Task: estimate the r²SCAN result for tetragonal Zr<sub>4</sub>Rh in I4/m, #87.
Answer: colour CIELAB (L*) 81, colour CIELAB (a*) 0.00, colour CIELAB (b*) 5 and colour CIELAB (C*) 5

Q: What does r²SCAN give for orthorhombic MoCrAl<sub>2</sub>B<sub>2</sub> in Amm2, #38?
A: The colour CIELAB (L*) is 75, the colour CIELAB (a*) is 1, the colour CIELAB (b*) is 2 and the colour CIELAB (C*) is 2.